Calculated properties

C<sub>2</sub>H<sub>5</sub>* + O* → CH<sub>3</sub>CH* + OH* step on the (100) surface of Rh / r2SCAN+rVV10//rev-vdW-DF2 (remark: not checked against measurements) / reaction energy with each species adsorbed separately -0.39 eV
H-covered Ge(111), reaction GaCl3(g) + H* → GaCl2* + HCl(g) (exchange with a surface group; the two bonds swap partners) at a surface Ge atom, 1.25 nm² cell / transition-state theory on r2SCAN+rVV10 (remark: not checked against measurements) / common logarithm of the barrier-crossing frequency per free site, in s⁻¹, from the gas at 1 Torr and 300 °C -2.4 / common logarithm of the barrier-crossing frequency per free site, in s⁻¹, from the gas at 1 Torr and 400 °C -1.7 / common logarithm of the barrier-crossing frequency per free site, in s⁻¹, from the gas at 1 Torr and 500 °C -1.1 / base-10 logarithm of the rate constant (s⁻¹) at 300 °C, with the adsorbed state as the initial state 3.0 / base-10 logarithm of the rate constant (s⁻¹) at 400 °C, with the adsorbed state as the initial state 4.5 / base-10 logarithm of the rate constant (s⁻¹) at 500 °C, with the adsorbed state as the initial state 5.6
bare monoclinic ZrO2(-111), band of the C-H stretch of CH3 bonded to N (the higher in wavenumber of 2 such; one mode per cell) at the reacting site after the step SiMe3(NMe2) → SiMe3* + NMe2*, 1.3 nm² cell / r2SCAN+rVV10 (remark: such values missed their lab check in r2SCAN+rVV10; the product may have lower forms) / wave number (harmonic) 2999 cm-1 / 0→1 transition wavenumber (Morse oscillator estimate) 2868 cm-1 / harmonic frequency ω of the deuterated analog (D for H) 2185 cm-1
polar orthorhombic (Pca21) HfO2 with Ba on 6.25% of the cation sites and Ta on 12.5% of the cation sites, stress-free, one quasi-random Hf26Ta4Ba2O64 cell, lowest unconstrained path found for polarization reversal in 32 formula units / r2SCAN+rVV10 (remark: not checked against measurements) / activation barrier for ferroelectric switching 24.5 meV per formula unit
InGaZnO<sub>4</sub> (amorphous, low density, 5.53 g/cm³), O atom (neighbours Ga at 1.80 Å (which has 4 O), Zn at 1.88 Å (4 O), Zn at 1.95 Å (5 O)), melt-quench model no. 5, without defects, 1 eV smearing, energy calibration from the experimental ZnO peak position / r2SCAN with half a core hole (remark: not checked against measurements; a learned potential made the glass) / cross section at the 1st of 3 maxima in the O K-edge NEXAFS spectrum 1.05 Mb / O K-edge absorption cross section at the 2nd of 3 peaks 1.09 Mb / O K-edge absorption cross section at the 3rd of 3 peaks 1.06 Mb
cubic SrTiO<sub>3</sub> (Pm-3m) with Nb at 12.5% of the Ti positions and a dopant density of 2.1 × 10²¹ /cm³, periodically doped with neutral impurities, r2SCAN cell parameters from before doping, excluding SOC / HSE06 on r2SCAN geometries (remark: this method missed its lab check; forms that distort the whole host were lower) / calculated dopant-induced band-gap change ΔE<sub>g</sub> between host-derived band edges 0.054 eV
bare Ir(111), F atom (in F3S; bonded to S; one of 3 alike) of reacted SF4 (split into F3S (on Ir) and F (on Ir)), coverage 0.98 per nm² / PBEsol ΔSCF on r2SCAN+rVV10 geometries (remark: not checked against measurements; other products may be lower) / ΔE<sub>B</sub>(F 1s) + Φ(adsorbate-free surface), relative to the average over 4 F bonded to S in gaseous SF<sub>4</sub> -4.06 eV
α-quartz SiO2(10-10) with 7.6 vicinal silanols per nm², band of the O-H stretch of weakly hydrogen-bonded OH bonded to Si (one mode per cell) at the reacting site before the step O-H* + SiMe3(NMe2) → O-SiMe3* + HNMe2, 1.3 nm² cell / r2SCAN+rVV10 (remark: such values missed their lab check in r2SCAN+rVV10; rough for a hydrogen-bonded group) / 0→1 transition wavenumber (Morse oscillator estimate) 3426 cm-1
sinoite (Si<sub>2</sub>N<sub>2</sub>O), Cr diffusing interstitially, path: the lowest for long-range travel along one line, charge +2 / PBEsol (remark: a rival form or path lies close; the supercell may bias an open shell's anisotropy; not checked against measurements) / strain derivative of the migration barrier for biaxial strain in the (001) plane (tensile positive) -28 meV/% / dE_m/dε (uniaxial stress ∥ [100], tensile ε > 0) -8 meV/%
O vacancy near the monoclinic-ZrO<sub>2</sub>(001)/amorphous-SiO<sub>2</sub> interface, z = 6.2 Å into a-SiO<sub>2</sub> (z = 0 at interface 2), bonding neighbors: 2 Si / HSE06 (remark: one site in one model; includes a wider rearrangement of the stack; not converged with the cell's size; this method missed its lab check; includes rebonding) / ΔQ between the relaxed geometries of charge states +2 and 0 17.8 amu^½ Å
SiH<sub>2</sub>Cl<sub>2</sub> on mixed Cl/NH-terminated β-Si<sub>3</sub>N<sub>4</sub>(0001), 6.0 Cl and 6.0 NH per nm², non-dissociative adsorption, θ = 0.67 nm⁻² / r2SCAN+rVV10 / closest-contact distance between adsorbate Cl and surface Cl atoms not bonded to each other 3.60 Å / largest Si-Cl bond length change upon adsorption 0.003 Å / largest Si-H bond length change upon adsorption -0.001 Å
initially bare rutile TiO2(110), after replacing 1.7 O per nm² by S, reaction O(surface) + H2S(g) → S(surface) + H2O(g), simulation cell with a 1.15 nm² cross-section parallel to the surface / HSE06//r2SCAN+rVV10 (remark: not checked against measurements; sensitive to the slab's thickness) / coverage-averaged reaction energy, 0 → this coverage 0.71 eV / average ΔE of reaction over the coverage range from 0.9 per nm² to the present coverage 0.72 eV